DFT results

With GGA-PBE, we obtain for BaSi (space group Cmcm) (at 1.5 GPa) a lowest optical phonon at the zone centre (negative if imaginary) of 75.44 cm⁻¹. Calculations on Ta4C3Si (space group P6_3/mmc) with GGA-PBEsol yield a lowest optical phonon at the zone centre (negative if imaginary) of 51.65 cm⁻¹. Calculations on cubic perovskite yttrium orthoaluminate (space group Pm-3m) with MACE-MPA-0 (machine-learned potential) yield a lowest optical phonon at the zone centre (negative if imaginary) of -47.19 cm⁻¹. Calculations on Sc2InGaO6 (space group R3) (+3% uniaxial strain along [1-100]) with r²SCAN yield a lowest optical phonon at the zone centre (negative if imaginary) of 149.3 cm⁻¹, a mean electronic relative permittivity of 4.352 and a long-wavelength refractive index (mean over directions) of 2.086. With GGA-PBE, we obtain for TaNbC2 (space group R-3m) (biaxially strained by +1.5% in the (0001) plane) a lowest optical phonon at the zone centre (negative if imaginary) of 92.86 cm⁻¹. With PET-OMAD-S (machine-learned potential), we obtain for CoNiAl2 (space group P4/mmm) (+1.2% biaxial strain in the (100) plane) a lowest optical phonon at the zone centre (negative if imaginary) of 173.7 cm⁻¹. Calculations on 1T-niobium ditelluride (space group P-3m1) with PBE+D3(BJ) yield a lowest optical phonon at the zone centre (negative if imaginary) of 112.7 cm⁻¹. Calculations on WMo2 (space group P-3m1) with GGA-PBEsol yield a lowest optical phonon at the zone centre (negative if imaginary) of 178.2 cm⁻¹. With DFT-LDA, we obtain for dhcp aluminum a lowest optical phonon at the zone centre (negative if imaginary) of 87.24 cm⁻¹. Calculations on B3As2Sb (space group P3m1) (under uniaxial strain of -2.4% in the [0001] direction) with GGA-PBEsol yield a lowest optical phonon at the zone centre (negative if imaginary) of 96.27 cm⁻¹, a mean electronic relative permittivity of 10.46 and a long-wavelength refractive index (mean over directions) of 3.234. Calculations on TlAlSb2 (space group P-4m2) (+1.5% [100]/[001] shear strain) with GGA-PBEsol yield a lowest optical phonon at the zone centre (negative if imaginary) of 34.40 cm⁻¹. Calculations on NiAs-type scandium monotelluride (biaxially strained by +2% in the (0001) plane) with PET-OMat-S (machine-learned potential) yield a lowest optical phonon at the zone centre (negative if imaginary) of 113.3 cm⁻¹.